Computed values

PBEsol+DMFT run on Ti5Te4 in No. 87, Mn_Ti (12-fold site), 10% Mn finished: highest long-lived on-site d-electron moment in the paramagnetic (PM) phase = 2.867 μB, largest instantaneous d-shell magnetic moment = 3.173 μB
PBEsol+DMFT run on Rh5PtCr2 in No. 42, close pair finished: highest long-lived on-site d-electron moment in the paramagnetic (PM) phase = 2.179 μB, largest instantaneous d-shell magnetic moment = 2.920 μB
PBEsol+DMFT run on FeSb2O6 in No. 136, V_Fe^0, 36-atom cell finished: highest long-lived on-site d-electron moment in the paramagnetic (PM) phase = 4.781 μB, largest instantaneous d-shell magnetic moment = 4.802 μB
PBEsol+DMFT run on VBiMnO5 in No. 1, Cu_Mn, 1 in 4 finished: highest long-lived on-site d-electron moment in the paramagnetic (PM) phase = 4.818 μB, largest instantaneous d-shell magnetic moment = 4.837 μB